DFT results

At the r²SCAN level, Ti3RhIr2 (Cmmm) shows an interband part of Im ε(ω) at a photon energy of 0.5 eV of 17, an interband part of Im ε(ω) at a photon energy of 0.75 eV of 14, an interband part of Im ε(ω) at a photon energy of 1 eV of 19, an interband part of Im ε(ω) at a photon energy of 1.25 eV of 20, an interband part of Im ε(ω) at a photon energy of 1.5 eV of 24 and an interband part of Im ε(ω) at a photon energy of 2 eV of 28.
At the r²SCAN level, FeB-type YPt shows an interband part of Im ε(ω) at a photon energy of 0.5 eV of 38, an interband part of Im ε(ω) at a photon energy of 0.75 eV of 38, an interband part of Im ε(ω) at a photon energy of 1 eV of 38, an interband part of Im ε(ω) at a photon energy of 1.25 eV of 28, an interband part of Im ε(ω) at a photon energy of 1.5 eV of 15 and an interband part of Im ε(ω) at a photon energy of 2 eV of 12.
According to r²SCAN, Ti2Fe2Co2InGa (P-4m2) has an interband part of Im ε(ω) at a photon energy of 3 eV of 20 and an interband part of Im ε(ω) at a photon energy of 5 eV of 8.9.
According to r2SCAN+rVV10, CaHfSb2 (R-3m) has an interband part of Im ε(ω) at a photon energy of 0.5 eV of 2.8, an interband part of Im ε(ω) at a photon energy of 0.75 eV of 2.8, an interband part of Im ε(ω) at a photon energy of 1 eV of 19, an interband part of Im ε(ω) at a photon energy of 1.25 eV of 22, an interband part of Im ε(ω) at a photon energy of 1.5 eV of 20 and an interband part of Im ε(ω) at a photon energy of 2 eV of 8.9.
At the r²SCAN level, SrIr3Cu2 (P6/mmm) shows an interband part of Im ε(ω) at a photon energy of 0.5 eV of 80, an interband part of Im ε(ω) at a photon energy of 0.75 eV of 67, an interband part of Im ε(ω) at a photon energy of 1 eV of 44, an interband part of Im ε(ω) at a photon energy of 1.25 eV of 56, an interband part of Im ε(ω) at a photon energy of 1.5 eV of 44 and an interband part of Im ε(ω) at a photon energy of 2 eV of 24.
According to r²SCAN, Sc5NiIn4 (P4/mmm) has an interband part of Im ε(ω) at a photon energy of 3 eV of 14 and an interband part of Im ε(ω) at a photon energy of 5 eV of 10.
At the r²SCAN level, Y4N3 (Pm-3m) shows an interband part of Im ε(ω) at a photon energy of 3 eV of 5.3 and an interband part of Im ε(ω) at a photon energy of 5 eV of 4.9.
At the r²SCAN level, LaPdBN (P4/nmm) shows an interband part of Im ε(ω) at a photon energy of 0.5 eV of 30, an interband part of Im ε(ω) at a photon energy of 0.75 eV of 17, an interband part of Im ε(ω) at a photon energy of 1 eV of 14, an interband part of Im ε(ω) at a photon energy of 1.25 eV of 13, an interband part of Im ε(ω) at a photon energy of 1.5 eV of 7.1 and an interband part of Im ε(ω) at a photon energy of 2 eV of 4.5.
At the r²SCAN level, Sc2MgInN (P4/mmm) shows an interband part of Im ε(ω) at a photon energy of 0.5 eV of 34, an interband part of Im ε(ω) at a photon energy of 0.75 eV of 21, an interband part of Im ε(ω) at a photon energy of 1 eV of 16, an interband part of Im ε(ω) at a photon energy of 1.25 eV of 17, an interband part of Im ε(ω) at a photon energy of 1.5 eV of 16 and an interband part of Im ε(ω) at a photon energy of 2 eV of 15.
At the r2SCAN+rVV10 level, La2RuSe (P4mm) shows an interband part of Im ε(ω) at a photon energy of 3 eV of 9.3 and an interband part of Im ε(ω) at a photon energy of 5 eV of 6.7.
At the r²SCAN level, Cs2Al2GeSi (P4mm) shows an interband part of Im ε(ω) at a photon energy of 0.5 eV of 0.35, an interband part of Im ε(ω) at a photon energy of 0.75 eV of 1.8, an interband part of Im ε(ω) at a photon energy of 1 eV of 5.8, an interband part of Im ε(ω) at a photon energy of 1.25 eV of 5.3, an interband part of Im ε(ω) at a photon energy of 1.5 eV of 3.0 and an interband part of Im ε(ω) at a photon energy of 2 eV of 6.7.
At the r²SCAN level, Ti4TaCo (Cmmm) shows an interband part of Im ε(ω) at a photon energy of 3 eV of 17 and an interband part of Im ε(ω) at a photon energy of 5 eV of 9.1.
At the r²SCAN level, Ba2InSnO6 (Fm-3m) shows an interband part of Im ε(ω) at a photon energy of 0.5 eV of 7.2, an interband part of Im ε(ω) at a photon energy of 0.75 eV of 3.0, an interband part of Im ε(ω) at a photon energy of 1 eV of 0.93, an interband part of Im ε(ω) at a photon energy of 1.25 eV of 0.75, an interband part of Im ε(ω) at a photon energy of 1.5 eV of 0.59 and an interband part of Im ε(ω) at a photon energy of 2 eV of 0.20.
According to r²SCAN, InCr2S4 (Fd-3m) has an interband part of Im ε(ω) at a photon energy of 0.5 eV of 24, an interband part of Im ε(ω) at a photon energy of 0.75 eV of 17, an interband part of Im ε(ω) at a photon energy of 1 eV of 4.1, an interband part of Im ε(ω) at a photon energy of 1.25 eV of 1.1, an interband part of Im ε(ω) at a photon energy of 1.5 eV of 0.64 and an interband part of Im ε(ω) at a photon energy of 2 eV of 2.4.
At the r²SCAN level, Sr3PtGa3Ge2 (P-62m) shows an interband part of Im ε(ω) at a photon energy of 0.5 eV of 30, an interband part of Im ε(ω) at a photon energy of 0.75 eV of 19, an interband part of Im ε(ω) at a photon energy of 1 eV of 16, an interband part of Im ε(ω) at a photon energy of 1.25 eV of 23, an interband part of Im ε(ω) at a photon energy of 1.5 eV of 36 and an interband part of Im ε(ω) at a photon energy of 2 eV of 25.
At the r²SCAN level, Hf2Zn2Ga (Cmmm) shows an interband part of Im ε(ω) at a photon energy of 0.5 eV of 44, an interband part of Im ε(ω) at a photon energy of 0.75 eV of 37, an interband part of Im ε(ω) at a photon energy of 1 eV of 40, an interband part of Im ε(ω) at a photon energy of 1.25 eV of 32, an interband part of Im ε(ω) at a photon energy of 1.5 eV of 23 and an interband part of Im ε(ω) at a photon energy of 2 eV of 20.
At the r²SCAN level, Pd3Ge (I4/mcm) shows an interband part of Im ε(ω) at a photon energy of 3 eV of 14 and an interband part of Im ε(ω) at a photon energy of 5 eV of 6.4.
At the r²SCAN level, CaRuGe (P4/nmm) shows an interband part of Im ε(ω) at a photon energy of 0.5 eV of 2.4, an interband part of Im ε(ω) at a photon energy of 0.75 eV of 12, an interband part of Im ε(ω) at a photon energy of 1 eV of 28, an interband part of Im ε(ω) at a photon energy of 1.25 eV of 31, an interband part of Im ε(ω) at a photon energy of 1.5 eV of 23 and an interband part of Im ε(ω) at a photon energy of 2 eV of 15.
According to r²SCAN, ScAuAl (Pnma) has an interband part of Im ε(ω) at a photon energy of 0.5 eV of 47, an interband part of Im ε(ω) at a photon energy of 0.75 eV of 45, an interband part of Im ε(ω) at a photon energy of 1 eV of 29, an interband part of Im ε(ω) at a photon energy of 1.25 eV of 21, an interband part of Im ε(ω) at a photon energy of 1.5 eV of 19 and an interband part of Im ε(ω) at a photon energy of 2 eV of 17.
At the r²SCAN level, LaW2Ge2C (P4/mmm) shows an interband part of Im ε(ω) at a photon energy of 0.5 eV of 29, an interband part of Im ε(ω) at a photon energy of 0.75 eV of 25, an interband part of Im ε(ω) at a photon energy of 1 eV of 26, an interband part of Im ε(ω) at a photon energy of 1.25 eV of 20, an interband part of Im ε(ω) at a photon energy of 1.5 eV of 19 and an interband part of Im ε(ω) at a photon energy of 2 eV of 23.
At the r²SCAN level, Ca2LaZn2Ga2 (R-3m) shows an interband part of Im ε(ω) at a photon energy of 0.5 eV of 47, an interband part of Im ε(ω) at a photon energy of 0.75 eV of 31, an interband part of Im ε(ω) at a photon energy of 1 eV of 27, an interband part of Im ε(ω) at a photon energy of 1.25 eV of 31, an interband part of Im ε(ω) at a photon energy of 1.5 eV of 20 and an interband part of Im ε(ω) at a photon energy of 2 eV of 14.
At the r²SCAN level, SrMgAg4In2 (R-3m) shows an interband part of Im ε(ω) at a photon energy of 3 eV of 7.3 and an interband part of Im ε(ω) at a photon energy of 5 eV of 2.8.
At the r²SCAN level, Mg4Ga2Al5 (P2/m) shows an interband part of Im ε(ω) at a photon energy of 3 eV of 9.1 and an interband part of Im ε(ω) at a photon energy of 5 eV of 1.9.
At the r²SCAN level, La2Pd3AuSn2 (P3m1) shows an interband part of Im ε(ω) at a photon energy of 3 eV of 10 and an interband part of Im ε(ω) at a photon energy of 5 eV of 9.1.
According to r²SCAN, YZr2Si2 (P4/mbm) has an interband part of Im ε(ω) at a photon energy of 3 eV of 15 and an interband part of Im ε(ω) at a photon energy of 5 eV of 11.
At the r²SCAN level, Ca2Pt4GeAs3 (P-4m2) shows an interband part of Im ε(ω) at a photon energy of 0.5 eV of 54, an interband part of Im ε(ω) at a photon energy of 0.75 eV of 32, an interband part of Im ε(ω) at a photon energy of 1 eV of 27, an interband part of Im ε(ω) at a photon energy of 1.25 eV of 23, an interband part of Im ε(ω) at a photon energy of 1.5 eV of 19 and an interband part of Im ε(ω) at a photon energy of 2 eV of 11.
According to r²SCAN, Ba2Pd4AuGa3 (P-4m2) has an interband part of Im ε(ω) at a photon energy of 0.5 eV of 58, an interband part of Im ε(ω) at a photon energy of 0.75 eV of 49, an interband part of Im ε(ω) at a photon energy of 1 eV of 33, an interband part of Im ε(ω) at a photon energy of 1.25 eV of 21, an interband part of Im ε(ω) at a photon energy of 1.5 eV of 19 and an interband part of Im ε(ω) at a photon energy of 2 eV of 13.
At the r²SCAN level, La2Ag5Al3 (P-4m2) shows an interband part of Im ε(ω) at a photon energy of 3 eV of 8.8 and an interband part of Im ε(ω) at a photon energy of 5 eV of 6.4.
According to r²SCAN, La2RhCuGe2 (P-6m2) has an interband part of Im ε(ω) at a photon energy of 3 eV of 11 and an interband part of Im ε(ω) at a photon energy of 5 eV of 8.2.
According to r²SCAN, ScIrSi2 (Pnma) has an interband part of Im ε(ω) at a photon energy of 0.5 eV of 21, an interband part of Im ε(ω) at a photon energy of 0.75 eV of 15, an interband part of Im ε(ω) at a photon energy of 1 eV of 17, an interband part of Im ε(ω) at a photon energy of 1.25 eV of 15, an interband part of Im ε(ω) at a photon energy of 1.5 eV of 13 and an interband part of Im ε(ω) at a photon energy of 2 eV of 17.
According to r²SCAN, Sr3Rh2Pd2As4 (P-3m1) has an interband part of Im ε(ω) at a photon energy of 3 eV of 7.2 and an interband part of Im ε(ω) at a photon energy of 5 eV of 6.2.
According to r²SCAN, Ti3AuZn2 (P4/mmm) has an interband part of Im ε(ω) at a photon energy of 3 eV of 13 and an interband part of Im ε(ω) at a photon energy of 5 eV of 7.1.